Calculated properties

| Crystal | Space group | System | Functional | Remark | Result |
|---|---|---|---|---|---|
| MgBC | P-6m2, hexagonal | (11-20) slab, film thickness 4.3 Å | DFT (PBEsol) | - | surface energy per unit area 1.78 J/m2 |
| WTiNaO4 | P3m1, trigonal | isolated sheet, 2-layer | PBE+D3(BJ) | - | net magnetic moment μ 0.10 μB/atom |
| W3GeSi5 | Fmm2, orthorhombic | - | SevenNet-l3i5 (machine-learned potential) | - | lowest optical phonon frequency at Γ (imaginary shown as negative) 67.45 cm⁻¹ |
| CoAl | C2/m | neutral Al-on-Co antisite, 36-atom cell | DFT (PBEsol) | - | average outward relaxation of the first-neighbor shell around the defect 0.044 Å; maximum host-atom displacement 0.148 Å |
| SbVN2Cl2 | R3m | sheet, 1 layer | vdW-DF-C09 | doubtful: it includes the strain energy of another functional's geometry | E_form -0.63 eV atom⁻¹ |
| Ni2Pt3PdCo2 | Amm2, orthorhombic | - | rVV10 | doubtful: it includes the strain energy of another functional's geometry | E_form 0.01 eV atom⁻¹ |
| SnSrO3 | Imma, orthorhombic | nitrogen substituting for oxygen (N_{O}) (3-fold site), substituted fraction x = 1/24 | DFT (r2SCAN) | - | ΔE_sub 5.21 eV |
| MoWSeTe3 | P-3m1, trigonal | sulfur substituting for tellurium (S_{Te}) (site 2 of 3), substituted fraction x = 1/18 | rev-vdW-DF2 | - | cell length a 3.461 Å; c-axis lattice parameter 27.63 Å; mean dopant-site bond length (CN = 3) 2.415 Å; ΔV/V (per-atom volumes) -1.027 % |
| body-centered cubic Au | - | (110) slab, film thickness 9.2 Å | DFT-LDA | doubtful | average DOS within approximately ±0.2 eV of the Fermi level 0.307 states/eV per atom |
| Zr2CsAs2 | I4/mmm, tetragonal | - | DFT (PBEsol) | - | average DOS within approximately ±0.2 eV of the Fermi level 0.556 states/eV per atom |
| RuSeTe | Pmn21, orthorhombic | - | PET-OMAD-S (machine-learned potential) | - | Voigt–Reuss–Hill shear modulus 60.70 GPa; Young's modulus (Voigt–Reuss–Hill average) 155.8 GPa; VRH Poisson's ratio 0.283; longitudinal wave speed c_L in a polycrystal 4.895 km/s; speed of sound (shear waves, polycrystal) 2.691 km/s; elastic-constant Debye temperature T_D 327.3 K |
| VTeSe | - | tantalum substituting for vanadium (Ta_{V}) in a sheet, 25% Ta substitution | DFT-LDA | doubtful | work function 5.13 eV |